With DFT (PBEsol), we obtain for RbKRhF$_6$ [F$\bar{4}$3m] (+0.75% [001] uniaxial strain) a theoretical density of 3.813 g cm⁻³, a mean NN distance of 2.158 Å, a minimum first-shell distance around Rb of 2.970 Å and a longest Rb–neighbour distance in the first coordination sphere of 2.983 Å.
Calculations on Al$_7$PAs$_6$ [R3m] with GFN1-xTB (tight binding) yield a volume of 21.6 Å³/atom.
With PET-OMat-S (machine-learned potential), we obtain for a sheet of HfTiS2Se2 (+0.5% biaxial strain in its plane) an E$_{strain}$ of 0.482 meV per atom and an average in-plane stress (tensile positive) of 0.411 N/m.
With DFT (PBEsol), we obtain for Mn$_2$FeNi$_9$ [Cmmm] an average DOS within approximately ±0.4 eV of the Fermi level of 0.862 states/eV per atom, a spin polarisation near the Fermi level of -9.96 % and a highest spin moment of any atom of 3.100 μ_B.
With optB88-vdW, we obtain for MgAl$_3$B$_8$ [Fmmm] (remark: doubtful: it includes the strain energy of another functional's geometry) a heat of formation of -0.11 eV per atom.
With DFT (PBE), we obtain for Fe$_3$HgC [Pm$\bar{3}$m] a lattice parameter along the a axis of 3.928 Å, a theoretical density of 10.42 g cm⁻³ and a mean NN distance of 2.127 Å.
Calculations on TaSi$_2$ [I4/mmm] with DFT (PBE) yield an average DOS within approximately ±0.2 eV of the Fermi level of 0.279 states/eV per atom.
Calculations on LuAg$_2$In [Fm$\bar{3}$m] with PET-OMat-S (machine-learned potential) yield a heat of formation of -0.33 eV per atom.
Calculations on Ti$_4$Ta$_3$VC$_8$ [C2/m] (+2.4% strain along [001], no Poisson relaxation) with DFT (r2SCAN) yield a mean NN distance of 2.178 Å, a minimum first-shell distance around Ta of 2.203 Å and a longest Ta–neighbour distance in the first coordination sphere of 2.227 Å.
Calculations on MgY$_2$Te$_4$ [P$\bar{6}$m2] (+2% equibiaxial strain in (0001)) with DFT (r2SCAN) yield a volume of 41.6 Å³/atom.
With PET-OMat-S (machine-learned potential), we obtain for Ga$_2$AlN$_3$ [R3] a heat of formation of -0.83 eV per atom.
With DFT (r2SCAN), we obtain for ZrSSe [P3m1] a calculated E$_g$ of 0.91 eV. Experiment gives ZrSSe (P-3m1) a band gap of 1.46 eV (single crystal, n-type, approximate).
Calculations on MgMnOSe [Pm] with DFT (PBE) yield a mean bond length between the Se site and its 6 nearest neighbours of 2.669 Å.
Calculations on Pt2Al3 [P-3m1] (-2.4% biaxial strain in the (0001) plane) with optB86b-vdW yield a volume of 15.7 Å³/atom.
With DFT (LDA), we obtain for Ta3Nb4N7 [C2/m] (at 1.5 GPa) an average DOS within approximately ±0.4 eV of the Fermi level of 0.379 states/eV per atom.
Calculations on ordered TiTa$_{0.5}$Nb$_{0.5}$N$_2$ [R3m] (-0.8% equibiaxial strain in (0001)) with PET-OMAD-S (machine-learned potential) yield a volume of 9.8 Å³/atom.